Computed values

Sc2Ni2Sn in P4/mbm, (100) surface, ending in Sc over Ni / DFT-r2SCAN / surface energy σ 1.54 J m⁻²
BaSi6ON8 in Imm2, Al on Si's site, site 4d at 0 0.34 0.46 / r2SCAN with HSE06 band edges (remark: further charges may be stable) / number of unpaired electrons in the 0 charge state 1 / number of unpaired electrons in the -1 charge state 0.00
Sb2(SO4)3 in P21/c, monoclinic, Mg atom occupying a Sb lattice site, at (0.35, 0.06, 0.78) on a 4e lattice site / r2SCAN with HSE06 band edges (remark: further charges may be stable) / charge-state transition level (0/-1) referenced to the VBM 1.51 eV / charge-state transition level (0/-1) under the CBM 4.07 eV
c-In2O3, missing In atom complexed with a Zn atom occupying an In lattice site / DFT-HSE06 (remark: the host may rearrange around Zn_In–v_In(+2); the host may rearrange around Zn_In(+1); v_In(+2) can rearrange into a lower defect; the host may rearrange around v_In(+2)) / pair binding energy (positive = bound) for Fermi level at the host's own trapped hole's level 0.67 eV
Ga2Si2O7 in P21/c, monoclinic, P atom occupying a Si lattice site, under the most favorable growth conditions for the defect / r2SCAN with HSE06 band edges / formation energy with the Fermi level at midgap -0.53 eV
CuAlCl4 in P-42c, O on Cl's site, in the growth that favours it most / r2SCAN with HSE06 band edges / formation energy with the Fermi level at midgap 1.78 eV
Ca3AlP3 in Pnma, orthorhombic, (100)-oriented surface, terminated by P over Ca, from the bulk band edges / DFT-HSE06 / E_vac − E_CBM 2.22 eV
CdZnS2 in P-4m2, Li on Zn's site / DFT-HSE06 (remark: further charges may be stable) / charge-state transition level (+1/-1) referenced to the VBM 0.19 eV / charge-state transition level (+1/-1) under the CBM 2.36 eV
Al2Se3 in Cc, Si on Al's site, site 4a at 0 0.08 0 / DFT-HSE06 / charge-state transition level (+1/-1) referenced to the VBM 2.00 eV / charge-state transition level (+1/-1) under the CBM 0.96 eV
Ba2ZnBi2 in Ibam, interstitial Bi, in the growth that favours it most / r2SCAN+rVV10 with HSE06 band edges / formation energy (charge 0, Fermi level at VBM) 1.96 eV / formation energy (charge -1, Fermi level at VBM) 1.97 eV
ordered In0.5Ga0.5N in I-42d, tetragonal, H interstitial defect / r2SCAN with HSE06 band edges / charge-state transition level (+1/0) referenced to the VBM 1.49 eV / charge-state transition level (+1/0) under the CBM 0.01 eV
K2Ca6Si4O15 in P2/c, monoclinic, P atom occupying a Si lattice site, Wyckoff site 4g, x = 0.27, y = 0.25, z = 0.93, growth conditions minimizing the defect's E_form / r2SCAN with HSE06 band edges / formation energy with the Fermi level at midgap 0.00 eV
monoclinic HfO2 in P21/c, Ba on Hf's site next to interstitial Li / PBE0 (remark: the host may rearrange around Ba_Hf–Li_i(+1); the host may rearrange around Ba_Hf(0)) / pair binding energy (positive = bound) for (Ba_Hf-Li_i) (q = +1) from Ba_Hf (q = 0) + Li_i (q = +1) 0.35 eV
Cr3Ge0.5Ir0.5 in Pm-3n, random alloy / DFT-r2SCAN / mean atomic volume 13.4 Å³/atom
Tl2GeSe3 in P-1, triclinic, N atom occupying a Se lattice site, 2i, frac. coords. 0.22 0.97 0.49, growth conditions minimizing the defect's E_form / r2SCAN+rVV10 with HSE06 band edges (remark: further charges may be stable) / formation energy (charge 0, Fermi level at VBM) 3.02 eV / formation energy (charge -1, Fermi level at VBM) 3.11 eV
KLaTe2 in R-3m, rhombohedral, missing La atom / r2SCAN+rVV10 with HSE06 band edges (remark: further charges may be stable) / charge-state transition level (-2/-3) referenced to the VBM 1.24 eV / charge-state transition level (-2/-3) under the CBM 0.97 eV